Simulation summary

At the HSE06 level, substitutional carbon adjacent to a fluorine interstitial in Si (charge 0, spin 1/2, about Cs symmetry, nucleus: Si with 1 F at 1.75 Å and 3 Si at 2.33 Å, 3.54 Å from the atom with the most spin) (remark: this charge is never the stable one; probably depends on the cell's size; the isotropic part lacks core polarization) shows a smallest-magnitude principal value of the ²⁹Si hyperfine tensor of -17.9 MHz, a middle principal silicon-29 HFC value by magnitude of -17.9 MHz and a ²⁹Si HF tensor principal value A_ii (largest in magnitude) of -21.3 MHz.